| formula | system | functional | remark | on-site spring constant k_min of scandium in the most compliant direction [eV/Å²] | intermediate principal value of the onsite force-constant tensor Φii of the scandium atom [eV/Å²] | maximum principal value of the onsite force-constant tensor Φii of the scandium atom [eV/Å²] |
|---|---|---|---|---|---|---|
| beta-CSi | Sc substituting for C (Sc_{C}), charge state +3, Sc relaxed off-center, resembling an interstitial–vacancy pair | r2SCAN | rough, as an atom is too loosely held to be harmonic | 6.9 | 14.1 | 29.9 |